DFT results

Calculations on L12 TiPd3 with r²SCAN (remark: doubtful: the average over energy may be far from the value at the Fermi level itself, and can even change the other way) yield a mean density of states in a window of roughly ±0.4 eV centred on E_F of 0.822 states/eV per atom.
Calculations on MnFe2PdCo2 in P4mm with r2SCAN-L yield a mean density of states in a window of roughly ±0.2 eV centred on E_F of 0.689 states/eV per atom, a DOS spin polarization near E_F of -59.69 % and a max. atomic spin moment m_s of 3.726 μB.
Calculations on C4H10N4O2 in P21/c with HSE06+D3 yield a calculated bandgap of 5.81 eV.
With evGW@r2SCAN, we obtain for Ge4Se3Te in Pm (-1.6% uniaxial strain along [010]) a calculated direct band gap of 1.224 eV.
Calculations on tungsten trioxide in P4/nmm with vdW-DF3-opt2 (remark: doubtful) yield a hole effective mass (harmonic mean over directions) of 1.683 m0.
Calculations on MoMnRuZn in F-43m with MACE-MPA-0 (machine-learned potential) yield a ΔE_f of 0.02 eV/atom.
Calculations on GaBNP in C2/m with vdW-DF2 yield a ΔE_f of -0.37 eV/atom.
With PET-OMAD-S (machine-learned potential), we obtain for ordered Pb3Ge1.5Si2.5 in R3m (remark: without LO-TO splitting) an ω_max(Γ) of 355 cm⁻¹.
With GGA-PBEsol, we obtain for Fe5Co6Pb in Immm a ΔE_f of 0.13 eV/atom.
With r²SCAN, we obtain for HfFeBC in P4/nmm (+3% biaxial strain parallel to (001)) (remark: not the ground state) a net spin moment of 0.40 Bohr magnetons per atom.
With PET-OMat-S (machine-learned potential), we obtain for KInTe in Cmcm a ΔE_f of -0.70 eV/atom.
Calculations on ordered Mg0.25Cd0.25Hg0.5Se in R3m (R3m configuration, 30% heteroatomic pairs) with HSE yield a calculated bandgap of 0.71 eV.
With PBEsol+D3(BJ), we obtain for Rb2In2As2O in C2/m a cell volume per atom of 25.4 Å³/atom.
With r²SCAN, we obtain for CuAgMgSiSe2Te2 in C2 an average electron effective mass of 0.15 m0.
With SevenNet-l3i5 (machine-learned potential), we obtain for Y2Ni4In3 in P-3m1 a cell volume per atom of 18.0 Å³/atom.
With PET-OMat-S (machine-learned potential), we obtain for Ni3Au2AgGe2 in Amm2 (remark: without LO-TO splitting) an ω_max(Γ) of 253 cm⁻¹.
With GGA-PBEsol, we obtain for SrMg2AgSi in I4mm a cell volume per atom of 23.0 Å³/atom.
Calculations on Hf6Al2PN in C2/m with r²SCAN yield a density of 10.70 g cm⁻³, a mean distance to the closest neighbouring atom of 2.426 angstrom, a unit-cell edge length a of 11.52 angstrom, a b lattice parameter of 3.438 angstrom, a cell parameter along the c axis of 9.169 angstrom and a conventional-cell β of 91.51 degrees.
With GGA-PBEsol, we obtain for Ni2MnGa in I4/mmm (under 15 GPa pressure) a volume change of -6.703 %.
Calculations on Mn2CrGeS6 in R3 ([0001] axis strained uniaxially by +4.5%) with r²SCAN yield a mean density of states in a window of roughly ±0.2 eV centred on E_F of 0.193 states/eV per atom, a DOS spin polarization near E_F of 54.88 % and a max. atomic spin moment m_s of 3.622 μB.
Calculations on HfTaSeTe3 in Pm (+2% biaxial strain in the (001) plane, other dimensions held) with HISS yield a calculated bandgap of 0.00 eV.
With vdW-DF-C09, we obtain for LaPdAuSn2 in P4/nmm ([110] axis strained uniaxially by +0.75%) a cell volume per atom of 23.2 Å³/atom.
Calculations on Ba2AgNiSb2 in P-6m2 with MACE-MPA-0 (machine-learned potential) yield a Voigt–Reuss–Hill shear modulus of 23.80 GPa, a polycrystalline Young's modulus (Hill) of 60.60 GPa, a C11 of 90.36 GPa, a C12 of 44.02 GPa, a C13 of 24.49 GPa and a C33 of 54.77 GPa.
With PBEsol+DMFT, we obtain for LiTaRhTl in F-43m a calculated bandgap of 1.13 eV.